DFT results

## Pd₂CoSi₆ (space group P3̄m1)
DFT-PBEsol results
density: 5.583 g cm⁻³
mean nearest-neighbour distance: 2.360 Å
a-axis lattice constant: 3.899 Å
cell length c: 9.947 Å
average nearest-neighbor distance at the 8-coordinate Pd site: 2.469 Å

## B2 cobalt aluminide
WC results
DOS near E_F (about ±0.2 eV): 0.412 states/eV per atom
average band velocity magnitude at E_F: 2.947 10⁵ m/s

## InAlN2 (space group P3m1)
DFT (LDA) results
atomic volume: 12.5 Å³ per atom

## Ga₂Zr₃ (space group P4/mbm), +0.75% isotropic strain within the (001) plane
DFT-PBEsol results
lattice strain Δd/d_0 of the (001) planes: -1.115 %

## InGaSSe (space group P-6m2), -2% uniaxial strain along [1-100]
PBE+D3(BJ) results
remark: without LO-TO splitting
highest optical phonon frequency at Γ: 323 cm-1

## Hf₂NS (space group Pmm2)
DFT-PBE results
DOS near E_F (about ±0.2 eV): 0.488 states/eV per atom
average band velocity magnitude at E_F: 3.590 10⁵ m/s

## Zr₂GeSiO₈ (space group Cmm2), keeping the Zr₂TiSiO₈ lattice
DFT-PBE results
electron band mass: 0.71 mₑ

## RuSn2 (space group I4/mcm), at 5 GPa
DFT-r2SCAN results
DOS near E_F (about ±0.2 eV): 0.574 states/eV per atom

## VGaY₂O₇ (space group Cm), [010] axis strained by -2.25%, remaining dimensions unchanged
DFT-PBEsol results
remark: doubtful
hole conductivity effective mass (directional harmonic mean): 4.044 mₑ

## CsCl-type RuSc, +2% isotropic strain within the (111) plane
PET-OMAD-S (machine-learned potential) results
energy relative to the unstrained structure: 6.745 meV/atom
average of the two in-plane principal stresses (tension taken as positive): 3.430 GPa

## HfZrO4 (space group I41/a)
DFT-PBEsol results
atomic volume: 10.9 Å³ per atom

## ordered ZnSe₀.₅Te₀.₅ (space group P2), +2.4% isotropic strain within the (100) plane
HSE06@PBE results
computed energy band gap: 1.26 eV
lab value: unstrained ZnSe0.5Te0.5 (alloy, F-43m): band gap 2.3 eV

## BiRuO3 (space group R3c)
DFT-PBEsol results
atomic volume: 11.8 Å³ per atom

## In₂S₂Se (space group Cc), -4.5% isotropic strain within the (001) plane
DFT-PBEsol results
remark: doubtful: the gap is so narrow that the bands may be crossed or inverted
computed energy band gap: 0.09 eV

## ordered Ge₁.₅Si₁.₅N₄ (space group Cc)
DFT (LDA) results
computed energy band gap: 3.50 eV

## titanium disulfide (TiS₂), sheet
DFT-PBEsol results
mean 2D Young's modulus: 81.07 N/m

## Mn₃Er₂B₆ (space group Cmmm)
DFT-PBE results
atomic volume: 10.7 Å³ per atom

## Ga₂NAs (space group R3m), keeping the Ga₂NP lattice
DFT-PBEsol results
DOS near E_F (about ±0.2 eV): 0.127 states/eV per atom

## Nb₂LiNaO₆ (space group R32)
HSE06@PBE results
computed smallest direct gap: 4.311 eV

## Pb₄HgPd (space group I422)
DFT-r2SCAN results
a-axis lattice constant: 7.439 Å
cell length c: 5.724 Å
density: 11.91 g cm⁻³
mean nearest-neighbour distance: 3.049 Å
shortest Pd–neighbor distance in the first coordination shell: 2.862 Å
longest Pd–X distance (X = first-shell neighbor): 3.142 Å

## Al₂LuScS₆ (space group P2₁/c)
rVV10 results
remark: doubtful: it includes the strain energy of another functional's geometry
formation enthalpy: -1.51 eV/atom

## Co₈NbTaTi₂ (space group P3m1)
DFT (LDA) results
DOS near E_F (about ±0.4 eV): 1.504 states/eV per atom
spin polarization near E_F: -5.26 %
largest on-site spin moment: 0.419 μB

## LiNb2O5 (space group Cmmm), +1.5% uniaxial strain along [010]
optB88-vdW results
DOS near E_F (about ±0.2 eV): 0.223 states/eV per atom
energy relative to the unstrained structure: 2.417 meV/atom
axial stress under uniaxial loading (tensile positive): 3.667 GPa

## ReTaSe₄ (space group P6̄m2)
PBE+D3(BJ) results
computed energy band gap: 0.00 eV